Simulation summary

AsInO3 (Pna21); PBEsol; m_e*: 1.07 mₑ
Ag1 Cl1 S1 Sr1 (No. 129); LDA; m_e*: 0.25 mₑ
Ba2 N1 O3 Ta1 (No. 63); WC (remark: doubtful); m_e*: 0.27 mₑ
Al5P3Sb2 (R3m); HISS+SOC; m_e*: 0.34 mₑ
Ba2OPo (P4/nmm); r2SCAN+D4; m_e*: 0.36 mₑ
Ca1 O3 Zr1 (No. 148); PBEsol; m_e*: 1.82 mₑ
Ca1 O8 P2 Zr1 (No. 164); MS-PBEl; m_e*: 0.81 mₑ
Mg4 O5 S3 (No. 146); PBEsol (remark: doubtful); m_e*: 1.26 mₑ